First-principles data

Within DFT (PBE), Na$_{2}$Cu$_{4}$S$_{3}$ (C2/m) is found to have a magnetic moment of 0.00 Bohr magnetons per atom.

V$_{2}$F$_{7}$ (P2/c) was studied in r2SCAN+D4, where its magnetic moment equals 0.00 Bohr magnetons per atom.

CsZnFeTe$_{3}$ (Pmm2) was studied in r2SCAN+rVV10, where its magnetic moment equals 0.00 Bohr magnetons per atom.

Within r2SCAN+U, Ra2NdFeO5 (Ima2) (remark: 4f moments left out) is found to have a magnetic moment of 0.00 Bohr magnetons per atom.

CsAgHfF$_{6}$ (P3m1) was studied in r2SCAN meta-GGA, where its magnetic moment equals 0.00 Bohr magnetons per atom.

Si(BO$_{3}$)Cl (P-3) was studied in vdW-DF-cx, where its magnetic moment equals 0.00 Bohr magnetons per atom.

Within r2SCAN meta-GGA, Sr$_{3}$ScAlP$_{4}$ (C2) is found to have a magnetic moment of 0.00 Bohr magnetons per atom.

ScCrS$_{3}$ (P6$_{3}$22) was studied in HSE06+D3, where its magnetic moment equals 0.00 Bohr magnetons per atom.

Tl2ThCl6 (P21/c) was studied in r2SCAN+rVV10, where its magnetic moment equals 0.00 Bohr magnetons per atom.

CoCl$_{3}$ (R-3) was studied in r2SCAN+U, where its magnetic moment equals 0.00 Bohr magnetons per atom.

Within DFT (PBE), BaCaFe4O8 (P-31m) is found to have a magnetic moment of 0.00 Bohr magnetons per atom.

Within DFT (PBE), CsK (Cmcm) is found to have a magnetic moment of 0.00 Bohr magnetons per atom.

Within r2SCAN+rVV10, RbLuHf$_{2}$O$_{6}$ (Pmc2$_{1}$) is found to have a magnetic moment of 0.00 Bohr magnetons per atom.

ThCO (C2/m) was studied in DFT (PBE), where its magnetic moment equals 0.00 Bohr magnetons per atom.

Within r2SCAN+rVV10, VBO$_{4}$ (I-4) is found to have a magnetic moment of 0.00 Bohr magnetons per atom.

Within PBE+U, La$_{4}$CuMn$_{3}$O$_{12}$ (P-1) is found to have a magnetic moment of 0.50 Bohr magnetons per atom.

Tm$_{3}$Ni$_{7}$B$_{2}$ (R-3m) was studied in DFT (PBE) (remark: 4f moments left out), where its magnetic moment equals 0.00 Bohr magnetons per atom.

Within r2SCAN meta-GGA, Na4MoO4(SO4) (F222) is found to have a magnetic moment of 0.00 Bohr magnetons per atom.

Within r2SCAN meta-GGA, U$_{2}$CP (R-3m) is found to have a magnetic moment of 0.00 Bohr magnetons per atom.

Within r2SCAN meta-GGA, ZnWTeO$_{6}$ (I222) is found to have a magnetic moment of 0.00 Bohr magnetons per atom.

Na$_{4}$GeO$_{3}$ (Cc) was studied in r2SCAN meta-GGA, where its magnetic moment equals 0.00 Bohr magnetons per atom.

CdMn3Te4 (P-4m2) was studied in r2SCAN meta-GGA, where its magnetic moment equals 0.00 Bohr magnetons per atom.

Within r2SCAN meta-GGA, antiperovskite Sc3InB (Pm-3m) is found to have a magnetic moment of 0.00 Bohr magnetons per atom.

Within r2SCAN meta-GGA, Na3FeSnS5 (C222) is found to have a magnetic moment of 0.00 Bohr magnetons per atom.

Within r2SCAN meta-GGA, Na$_{4}$SnO$_{4}$ (P-42$_{1}$c) is found to have a magnetic moment of 0.00 Bohr magnetons per atom.

BaCo2O4 (Pmmn) was studied in r2SCAN+U, where its magnetic moment equals 0.00 Bohr magnetons per atom.

Cs$_{2}$CuCoS$_{2}$Cl (I-4m2) was studied in r2SCAN meta-GGA, where its magnetic moment equals 0.00 Bohr magnetons per atom.

UOsSi (Pnma) was studied in r2SCAN meta-GGA, where its magnetic moment equals 0.00 Bohr magnetons per atom.

Nb$_{3}$S$_{7}$ (P-3) was studied in r2SCAN meta-GGA (remark: the magnetic order is undecided), where its magnetic moment equals 0.00 Bohr magnetons per atom.

LaThI6 (I4/m) was studied in r2SCAN+rVV10, where its magnetic moment equals 0.00 Bohr magnetons per atom.

LiLaAsH (P-6m2) was studied in DFT (PBE), where its magnetic moment equals 0.00 Bohr magnetons per atom.

RbYO$_{2}$ (P6$_{3}$/mmc) was studied in r2SCAN meta-GGA, where its magnetic moment equals 0.00 Bohr magnetons per atom.